compound, space group, theory, remark, formation energy [eV per atom]
Hf2Ta3C5, R-3m, DFT-PBEsol, -, -0.85
ScInN2, R-3m, DFT-PBEsol, -, -0.91
trigonal TiRhAl, "P3m1, No. 156", MACE-MPA-0 (machine-learned potential), -, -0.49
cubic LiZn, "Fd-3m, No. 227", DFT-PBE, -, -0.21
ZrTaGe2, Immm, DFT-PBE, -, -0.34
orthorhombic Pt3Mg3Sn2, "Pmm2, No. 25", DFT-PBEsol, doubtful: it includes the strain energy of another functional's geometry, -0.39
MoSeTe, Pmmn, DFT-r2SCAN, doubtful: it includes the strain energy of another functional's geometry, -0.51
orthorhombic ZnBi, "Pbca, No. 61", PET-OMat-S (machine-learned potential), -, 0.13
monoclinic InAl3O6, "Cm, No. 8", DFT (LDA), doubtful: it includes the strain energy of another functional's geometry, -2.92
monoclinic LuScAl2O6, "P2_1/c, No. 14", SevenNet-0+D3(BJ) (machine-learned potential), -, -3.24
hexagonal Ta3C2, "P6_3/mmc, No. 194", vdW-DF-cx, doubtful: it includes the strain energy of another functional's geometry, -0.39
orthorhombic Ta2SiGe, "Pmm2, No. 25", PET-OMAD-S (machine-learned potential), -, -0.27